TiN(100) (clean surface), surface Ti atom (bonded to 5 N, and to N of the adsorbate; level with the adsorbate-free surface's top heavy atom; one of 2 alike) beside the adsorbed product of the step SiMe2(NMe2)2 → SiMe2(NMe2)* + NMe2*, surface concentration Γ = 0.86 nm⁻² by PBEsol ΔSCF on r2SCAN+rVV10 geometries (remark: its lab check passed, but had no case like this; the product may have lower forms) => core-level Ti 2p3/2 binding-energy shift (relative to the substrate's own line) 0.20 eV